Computed values

| Formula | Space group | Method | Remark | Formation energy per atom [eV/atom] |
|---|---|---|---|---|
| W₂NbTa₃C₃ | P3m1, No. 156 | WC | doubtful: it includes the strain energy of another functional's geometry | -0.48 |
| Bi₅GeS₅ | C2/m, No. 12 | PET-OMat-S (machine-learned potential) | - | -0.13 |
| PbFeGe | Pbcm, No. 57 | MS-PBEl | doubtful: it includes the strain energy of another functional's geometry | 0.15 |
| CHN5O3 | Cc | rVV10 | - | 0.07 |